Q: What does PBEsol give for a (110)-oriented film of KHg2 (thickness ≈ 11 Å, In substituted for the outermost Hg)?
A: The work function is 3.15 eV.

Q: What does LDA give for a (0001)-oriented film of vanadium disilicide (VSi2) (thickness ≈ 11 Å, Mo substituted for the outermost V) (remark: doubtful)?
A: The work function is 4.52 eV.

Task: estimate the revPBE result for a two-dimensional (2D) nanosheet of MoW3Te8.
Answer: work function 4.29 eV

Task: estimate the PBE result for Co2NiSi6 (100) [I4/mmm, #139] (3.8-Å-thick slab).
Answer: work function 4.77 eV